First-principles data

Crystal  Symmetry  Method  Volume [Å³/atom]
RhPS  P213  r2SCAN+rVV10  15.0
Ta5TiC3N  P1  r2SCAN  12.5
SnSiO4  P-1  r2SCAN  11.8
Hf3Mn  Cmcm  r2SCAN  20.3
ordered Pb2Hf0.5Ti0.5O4  P-4b2  HSE06  17.2
InPbCaNaSe4  C2/c  r2SCAN  26.1
Sb2SiO5  Cmc2_1  r2SCAN+rVV10  13.3
AlCa2SbO6  P2_1/c  r2SCAN  11.0
La4Sc3AlO12  P-1  r2SCAN  12.7
Mo2ZrN4  Pnnm  r2SCAN  11.4
Zn2GeS2  Imm2  r2SCAN  20.3
ordered In0.5Ga0.5O  R3m  HSE06+D3  13.8
ordered W0.5Mo0.5O3  P-1  r2SCAN+U  13.5
Cu2BaO4  Cmmm  r2SCAN+U  15.7
SnBi2Pb2Te2Se2S2  R-3m  HSE06+D3  27.8
CuCON2BF4  Cm  r2SCAN+U+rVV10  15.8